CH3CH(CH3)OH* → CH3CH(CH3)O* + H* on Ru(0001) precovered with 9.8 CO/nm², surface cell area 1.02 nm² / harmonic transition-state theory on RPBE//rev-vdW-DF2 (remark: the barrier may be too high, as the path starts above the reactants' lowest state; may be too fast, as any rise to the separated fragments isn't counted; the reactant is unbound in this method, so this means little) / log10 of the forward rate constant in s⁻¹ at 200 °C: 0.7 / log10 of the forward rate constant in s⁻¹ at 300 °C: 2.7 / log10 of the forward rate constant in s⁻¹ at 400 °C: 4.2
the reaction RhCp(CO)2* → RhCp(CO)* + CO* on Rh(211) precovered with 1.7 (Cp) per nm², 1.78 nm² cell / harmonic transition-state theory on r2SCAN+rVV10//rev-vdW-DF2 (remark: the same calculation in rev-vdW-DF2 missed its lab check on clean surfaces' barriers; the layer rearranges into a higher form than its reference, and a lower one may exist; an adsorbate's ring lies on the surface, and has nearly left its metal; the search may have missed a lower arrangement of the layer; the slab's lower magnetic state isn't used; may be too fast, as any rise to the separated fragments isn't counted) / log10 of the forward rate constant in s⁻¹ at 200 °C: 10.2 / log10 of the forward rate constant in s⁻¹ at 300 °C: 10.7 / log10 of the forward rate constant in s⁻¹ at 400 °C: 11.1
the reaction MoH2Cp2* → MoH2(Cp)* + (Cp)* on Mo(321) precovered with 6.6 CO per nm², 1.67 nm² cell / harmonic transition-state theory on rev-vdW-DF2 (remark: this method missed its lab check on clean surfaces' barriers; an adsorbate's ring lies on the surface, and has nearly left its metal; the barrier may be too high, as the path starts above the reactants' lowest state; may be too fast, as any rise to the separated fragments isn't counted) / log10 of the forward rate constant in s⁻¹ at 200 °C: 7.6 / log10 of the forward rate constant in s⁻¹ at 300 °C: 8.5 / log10 of the forward rate constant in s⁻¹ at 400 °C: 9.2
reaction Hf(NH2)(Cp)* → Hf(NH2)* + (Cp)* on Hf/N-terminated HfN(100) / harmonic transition-state theory on RPBE//rev-vdW-DF2 (remark: the saddle has no imaginary mode on a rigid slab; close to its periodic image, so may depend on the cell's size; DFT didn't follow the whole path) / log10 of the forward rate constant in s⁻¹ at 200 °C: -7.6 / log10 of the forward rate constant in s⁻¹ at 300 °C: -4.0 / log10 of the forward rate constant in s⁻¹ at 400 °C: -1.5 / log10 of the reverse reaction rate per site in s⁻¹ at unit coverages and 300 °C: 8.1